Computed values

gaseous CBr2 by PBE0-D3(BJ) => C-Br distance (centre to ligand) 1.875 Å, intrinsic atomic orbital charge on the central C -0.30 e, Bader charge on the central C 0.01 e